Computed values

When As3PS6 (space group P1) is calculated with r2SCAN+D4, the lowest Γ-point optical vibrational wavenumber is 50 1/cm and the highest Γ-point phonon frequency including LO–TO splitting is 473 1/cm.
We ran r2SCAN+rVV10 on Rb3TlCl4 (space group P4/mmm) and found that its lowest Γ-point optical vibrational wavenumber is 32 1/cm, its highest Γ-point phonon frequency including LO–TO splitting is 180 1/cm and its mean polar phonon frequency is 44 1/cm.
When BiSI (space group P3m1, No. 156) is calculated with r2SCAN+rVV10, the lowest Γ-point optical vibrational wavenumber is 64 1/cm, the highest Γ-point phonon frequency including LO–TO splitting is 255 1/cm and the mean polar phonon frequency is 73 1/cm.
When zavaritskite (BiOF) (space group P4/nmm) is calculated with r2SCAN+D4, the lowest Γ-point optical vibrational wavenumber is 30 1/cm and the highest Γ-point phonon frequency including LO–TO splitting is 589 1/cm.
When Hf2GeN2I4 (space group Pm, No. 6) is calculated with r2SCAN+D4, the lowest Γ-point optical vibrational wavenumber is 17 1/cm and the highest Γ-point phonon frequency including LO–TO splitting is 654 1/cm.
When MgHfF6 (space group R-3, No. 148) is calculated with r2SCAN+rVV10, the lowest Γ-point optical vibrational wavenumber is 114 1/cm and the highest Γ-point phonon frequency including LO–TO splitting is 646 1/cm.
We ran r2SCAN+rVV10 on HgTe2O5 (space group P21, No. 4) and found that its lowest Γ-point optical vibrational wavenumber is 30 1/cm, its highest Γ-point phonon frequency including LO–TO splitting is 785 1/cm and its lowest principal static relative permittivity is 22.32.
We ran r2SCAN on BaCdSnAs (space group P4/nmm, No. 129) and found that its lowest Γ-point optical vibrational wavenumber is 39 1/cm and its ω_max(Γ) without LO-TO splitting is 179 1/cm.